Hf₃NbTa₄Ge₄ in Amm2, #38 by HSE06 hybrid DFT (remark: doubtful: the cell and its end members may not have kept one structure) → energy of mixing from HfTaGe and NbTaGe in the I4/mmm structure -14.41 meV/atom
HfZr2SiO8 in I-42m, at 5 GPa by r2SCAN meta-GGA → volume 10 Å³/atom